| compound | functional | interface energy per unit area [J m-2] |
|---|---|---|
| H-terminated diamond (111) contacted by NiGe | r2SCAN meta-GGA | 0.53 |
| β-Ga2O3 (001) contacted by RhSn | r2SCAN meta-GGA | 1.64 |
| AlGaN2 (0001) contacted by ZrAg | r2SCAN meta-GGA | 0.76 |
| ZnO (0001) contacted by TiSb2 | r2SCAN meta-GGA | -2.51 |